According to DFT (PBE), a neutral Ti vacancy defect in TiS2 [I41/amd] (24-atom cell, S-rich) (remark: doubtful: it includes the strain energy of another functional's geometry) has a defect formation energy of 3.36 eV.
According to PBE+D3(BJ), a neutral Te vacancy defect (site 5 of 6) in Bi3SbTe6 [Cm] (30-atom cell, from the pure elements) has a defect formation energy of 1.94 eV.
According to MACE-MPA-0 (machine-learned potential), a neutral C vacancy defect in Hf2CSn MAX phase (32-atom cell, from the pure elements) has a defect formation energy of 3.30 eV.
According to DFT (PBEsol), a neutral Sn vacancy (6-fold site) in Sn2SO3 [R-3m] (24-atom cell, from the pure elements) has a defect formation energy of 9.83 eV.
At the DFT (PBE) level, neutral Cd on the Sc site in ScCdAlO4 [R3m] (28-atom cell, from the pure elements) (remark: doubtful: it includes the strain energy of another functional's geometry) shows a defect formation energy of 8.10 eV.
According to DFT-LDA, the neutral In self-interstitial in Cu2InGaO4 [P-3m1] (32-atom cell, from the pure elements) (remark: doubtful: it includes the strain energy of another functional's geometry) has a defect formation energy of 2.48 eV.
At the DFT (PBEsol) level, a neutral Mg-on-Pd antisite in CsCl-type MgPd [Pm-3m] (32-atom cell, Mg-rich) shows a defect formation energy of 0.03 eV.
According to TPSS, a neutral monovacancy in hexagonal close-packed Pd (36-atom cell, from the pure elements) (remark: doubtful: it includes the strain energy of another functional's geometry) has a defect formation energy of 1.35 eV. As measured, Pd (fcc, Fm-3m) has a vacancy formation energy of 1.85 eV.